compound & symmetry & system & functional & remark & result \\
\hline
second intermediate in the aqueous cleavage of the Si-Si bond of Si(OH)-Si across the dimer of a nine-atom cage cut from Si(100) and capped with H (a cluster model of silicon) by HF2⁻ & - & 3 further explicit waters, etchant at 1 mol/L, associative path; at this point: with the bond broken and a new group on the center & ωB97M-V/SMD//B3LYP-D4 & - & intrinsic atomic orbital charge on the central Si 1.15 e; intrinsic atomic orbital charge on the leaving Si -0.43 e; Si-F Wiberg bond order (new bond) 0.61 \\
indium gallium oxide (amorphous, 1 In per 2 Ga) & - & O atom (neighbours Ga at 1.87 Å (which has 4 O), Ga at 1.88 Å (3 O), In at 2.24 Å (5 O); 3.18 Å from the defect) at an O vacancy (charge +1; the missing O was bonded to 2 In and 1 Ga; nearest metals Ga at 1.9 Å, In at 2.1 Å, In at 2.4 Å, Ga at 3.0 Å and Ga at 3.4 Å) & HSE06 on r2SCAN geometries & a learned potential made the glass; this form is never the stable one in HSE06 & net s spin on the atom (in its PAW sphere) 0.004 electrons; net p spin on the atom (in its PAW sphere) 0.056 electrons \\
SiH⁺ formation from gas-phase SiHF (e⁻ + SiHF → SiH⁺ + F + 2e⁻) & - & - & ωB97M-V//ωB97X-D3(BJ) & not checked against measurements & thermochemical threshold energy at 0 K 13.95 eV \\
adlayer of Me-amd on Si-terminated CoSi2(111) & - & 1.12 nm² cell, Me-amd: N,N'-dimethylacetamidinate & rev-vdW-DF2 & not checked against measurements; the surface itself rearranges; a forced packing, past saturation; the thin slab's top layer has slid & mean formation energy per adsorbate (4.5 per nm², against CH4(g), NH3(g) and H2(g)) 4.24 eV; mean formation energy per adsorbate (5.4 per nm², against CH4(g), NH3(g) and H2(g)) 4.81 eV \\
InGaZnO$_{4}$ (amorphous, quench rate = 3 K/ps) & - & O atom (of a hydroxyl; neighbours Zn at 1.94 Å (which has 5 O), In at 2.41 Å (5 O); H at 0.971 Å; 0.97 Å from the defect) at interstitial H (charge -1; as a hydroxyl; nearest metals Zn at 2.3 Å, Ga at 2.3 Å, In at 2.5 Å, Ga at 2.8 Å and In at 2.8 Å) & DFT-r2SCAN & such values missed their lab check; a learned potential made the glass; it may ionize in a larger cell; metals trap two of the electrons, and in HSE06 such forms are almost never as stable as charge +1 & quadrupole coupling C_Q of ¹⁷O 5.55 MHz; field-gradient asymmetry η 0.79 \\
alpha-quartz SiO2 & P3221 & Hf migration by the interstitial mechanism, path: the lowest for long-range travel along one line, charge +4 & DFT-r2SCAN & depends on the cell's size; a rival form or path lies close; not checked against measurements & migration volume (positive if pressure raises the barrier) 9.2 Å³; slope of the migration barrier with tensile biaxial strain in the (001) plane -140 meV/%; slope of the migration barrier with tensile strain under uniaxial stress along [100] (minimum over orientations) -82 meV/%; slope of the migration barrier with tensile strain under uniaxial stress along [100] (maximum over orientations) -34 meV/% \\
O-vacancy complex with 2 N in place of 2 neighboring O, near the interface between amorphous HfO$_{2}$ and the amorphous In$_{2}$O$_{3}$ beneath it & - & at a depth of 0.6 Å in amorphous In$_{2}$O$_{3}$ from interface 1 & DFT-r2SCAN & one site in one model; one charge is only metastable; includes a wider rearrangement of the stack; the same calculation in HSE06 missed its lab check & transition level above valence band of amorphous In2O3 (0/-1) 2.88 eV; transition level above valence band of amorphous In2O3 (0/-2) 2.42 eV \\
gaseous CF2Br & - & name: bromodifluoromethyl radical & binary-encounter-Bethe (BEB) theory on Hartree-Fock orbitals with an ωB97M-V threshold & not checked against measurements & electron-impact ionization rate coefficient (Maxwellian electrons, kT = 2 eV) 1.2e-16 m³/s; electron-impact ionization rate coefficient (Maxwellian electrons, kT = 3 eV) 1.1e-15 m³/s; electron-impact ionization rate coefficient (Maxwellian electrons, kT = 5 eV) 7.3e-15 m³/s; electron-impact ionization rate coefficient (Maxwellian electrons, kT = 10 eV) 4.1e-14 m³/s \\